First-principles data

r2SCAN+rVV10 gives an inhibitor layer of trichloro(propyl)silane (bound by Si(nPr)Cl3 → SiC3H7Cl2* + Cl*) on clean (100)-oriented TiN surface (1.78 nm² surface unit cell, packing density 0.6 molecules/nm²) (remark: its electronic state is in doubt) an average silicon–titanium distance for the bonds that attach the adsorbate to the surface of 2.60 angstrom, an average chlorine–titanium distance for the bonds that attach the adsorbate to the surface of 2.71 angstrom, a mean Bader charge of the largest adsorbed fragment of a molecule of -0.62 e and a change in the cell's dipole moment from the uninhibited surface (positive if its positive end points outward) of -0.78 e Å.